Computed values

Within transition-state theory on r²SCAN+rVV10, HfCl4 adsorbed on a full inhibitor layer of pyrrole (bound by pyrrole → C4H4N* + ½ H2; 4.0 per nm²), less one molecule per cell, on clean Cu(111) surface (1.48 nm² cell) (remark: not checked against measurements; the inhibitors move aside, over an unknown barrier; with estimated vibrations) is found to have a Arrhenius activation energy of molecular desorption (250 °C) of 2.06 eV, a log10 of the prefactor of molecular desorption in s⁻¹ (250 °C) of 16.8, a log10 of the rate constant of molecular desorption in s⁻¹ (150 °C) of -7.8, a log10 of the rate constant of molecular desorption in s⁻¹ (250 °C) of -3.0 and a log10 of the rate constant of molecular desorption in s⁻¹ (350 °C) of 0.1. The etch step (*Ge)2(*GeBr)GeBr → the surface without it + GeBr2(g) (GeBr2 leaving, with its neighbour's Br) on Ge(100)-(2×1):Br with one Br on each dimer atom (1.28 nm² cell) was studied in HSE06-D3(BJ)//r²SCAN+rVV10 (remark: r2SCAN+rVV10 missed its lab check on desorption; for the first to leave a perfect terrace), where its reaction energy (to the separated products) equals 4.12 eV and its desorption energy of the gaseous product equals 1.07 eV. The reaction N-H* + Hf(NEt2)4 → N-Hf(NEt2)3* + HNEt2 (first ligand exchange) on β-Si<sub>3</sub>N<sub>4</sub>(0001) surface with 6.0 NH<sub>2</sub>/nm² and 6.0 NH/nm² (1.50 nm² cell) was studied in transition-state theory on HSE06-D3(BJ)//r²SCAN+rVV10 (remark: r2SCAN+rVV10 missed its lab check on barriers), where its log10 of the rate constant of crossing the barrier in s⁻¹ (from the adsorbed state, 100 °C) equals -2.2, its log10 of the rate constant of crossing the barrier in s⁻¹ (from the adsorbed state, 200 °C) equals 0.9, its log10 of the rate constant of crossing the barrier in s⁻¹ (from the adsorbed state, 300 °C) equals 2.9 and its log10 of the rate constant of crossing the barrier in s⁻¹ (from the adsorbed state, 400 °C) equals 4.4. Within r²SCAN + SOC + Boltzmann transport with a constant mean free path, tetragonal magnesium platinum arsenide (MgPt<sub>5</sub>As) in P4/mmm, tetragonal (r2SCAN structure) (remark: the same calculation in r2SCAN missed its lab check) is found to have an ordinary weak-field Hall coefficient at 295 K (negative if electron-like) (field along a) of 6.12 ×10⁻¹⁰ m³/C, an ordinary weak-field Hall coefficient at 295 K (negative if electron-like) (field along c) of 2.33 ×10⁻¹⁰ m³/C and an ordinary weak-field Hall coefficient at 295 K (negative if electron-like) (averaged over directions) of 4.86 ×10⁻¹⁰ m³/C.